Computed values

O vacancy with added Cl near the interface of orthorhombic Hf0.5Zr0.5O2(100) on amorphous SiO2, 0.7 Å from interface 1, on the orthorhombic Hf0.5Zr0.5O2 side by TASK (remark: one site in one model; shallow levels aren't counted) → q_stable at E_F = E_VBM of orthorhombic Hf0.5Zr0.5O2 1 e, q_stable at E_F = E_CBM of orthorhombic Hf0.5Zr0.5O2 -1 e